Formula; Space group; System; Theory; Remark; ΔE for the lowest-energy site swap of two unlike atoms [eV]
Bi2Si2O7; P2_1/c; elements: metals; DFT (r2SCAN); -; 2.44
Pt6FeTa; P4/mmm; -; DFT (r2SCAN); -; 0.34
CaAl2Si2-type Mg2BaAs2; -; -; r2SCAN+rVV10; -; 3.32
Mn5SiB2; I4/mcm; -; DFT (r2SCAN); -; 1.58
Fe2Y; P6_3/mmc; -; DFT (r2SCAN); -; 1.86
AuLaS2; Pnnm; -; DFT (r2SCAN); -; 1.62
zinc-blende Ge0.5Si0.5; -; -; DFT (r2SCAN); -; -0.03
half-Heusler IrMnSb; F-43m; -; DFT (r2SCAN); -; 1.56
LiRhAl2; Fm-3m; -; DFT (r2SCAN); -; 0.78
HgGd2S4; Fd-3m; -; DFT (r2SCAN); -; 1.22
CdPd2Pr2; P4/mbm; -; DFT (r2SCAN); -; 1.30
Ag2CaTe2; P-3m1; elements: metals; r2SCAN+rVV10; another defect is cheaper; 1.14